Simulation summary

Task: estimate the PBEsol on r²SCAN+rVV10 geometries result for a shorted metal-ferroelectric-metal structure of Pca2_1 Hf$_{0.5}$Zr$_{0.5}$O$_{2}$(001) with Mo(110) as top and bottom electrodes (8 cation layers, ordered cation arrangement, mismatch taken up by straining the bcc Mo, abrupt interfaces, no domain walls, P = 0 taken at cubic fluorite) (remark: not checked against measurements).
Answer: out-of-plane electric field in the film (negative when opposite to the polarization) -0.4 MV/cm

Q: What does RPBE on r²SCAN+rVV10 geometries give for a shorted capacitor of polar (Pca21) Hf0.5Zr0.5O2 (001) between W(110) electrodes (8 cation planes thick, ordered alloy, bcc W strained to fit the film, abrupt single-domain model, polarization counted from cubic fluorite, with Mo in place of the metal of the electrode's first plane at its top interface, polarized away from the top interface) (remark: not checked against measurements)?
A: The out-of-plane electric field in the film (negative when opposite to the polarization) is 2.2 MV/cm.

Task: estimate the PBEsol on r²SCAN+rVV10 geometries result for a shorted capacitor of wurtzite Al0.67Sc0.33N (0001) between Mo(110) electrodes (8 cation planes thick, ordered alloy with zigzag chains of the rarer cation, bcc Mo strained to fit the film, abrupt single-domain model, with 1/3 N removed for each outermost cation at its top interface, polarized toward the top interface) (remark: not checked against measurements).
Answer: out-of-plane electric field in the film (negative when opposite to the polarization) -0.3 MV/cm

Task: estimate the PBEsol on r²SCAN+rVV10 geometries result for the WN(0001)/w-ZnO(0001)/WN(0001) junction in short circuit with W termination of both electrodes (8 cation planes thick, NiAs-type WN strained to fit the film, single domain) (remark: not checked against measurements; an interface reacted; carriers spilled into the film in r2SCAN+rVV10, so barriers and fields reflect a pinned band edge, not the interface).
Answer: out-of-plane electric field in the film (negative when opposite to the polarization) -7.0 MV/cm

Task: estimate the r²SCAN+rVV10 result for a wurtzite-phase Zn$_{0.67}$Mg$_{0.33}$O (0001) layer between two grounded Ru (0001) contacts (8-cation-layer film, minority cations ordered in zigzag chains, hcp-Ru electrodes strained to the film lattice, monodomain model with sharp interfaces) (remark: not checked against measurements; a band edge is near the Fermi level in r2SCAN+rVV10, so carriers may spill into the film).
Answer: out-of-plane electric field in the film (negative when opposite to the polarization) 5.8 MV/cm